Computed values

| crystal | symmetry | system | functional | remark | A_iso(¹⁰¹Ru) [MHz] | axial HFC constant b for Ru-101 (A_parallel = a + 2b) [MHz] |
|---|---|---|---|---|---|---|
| zinc-blende GaP | F-43m | Ru on Ga's site, charge -1, spin 1, about C3v symmetry, nucleus: Ru with 4 P at 2.27 to 2.32 Å, part of the defect and with the most spin | r2SCAN on HSE06 geometries | transition-metal guests' couplings missed their lab check; the ground state is unsure; the orbital term is left out, and may be large | 40.8 | 15.5 |
| tetragonal SrTiO3 | I4/mcm, no. 140 | Ru_{Ti} center, charge 0, spin 1, about C1 symmetry, nucleus: Ru with 6 O at 1.90 to 2.01 Å, part of the defect and with the most spin | r2SCAN on HSE06 geometries | transition-metal guests' couplings missed their lab check; some of the distortion may be the host's own; the orbital term is left out, and may be large | 72.0 | -15.2 |
| monoclinic ZrO2 | P21/c | Ru on Zr's site, charge +2, spin 1, about C1 symmetry, nucleus: Ru with 7 O at 1.84 to 2.15 Å, part of the defect and with the most spin | PBEsol on HSE06 geometries | transition-metal guests' couplings missed their lab check; the ground state is unsure; the orbital term is left out, and may be large | 40.0 | -8.09 |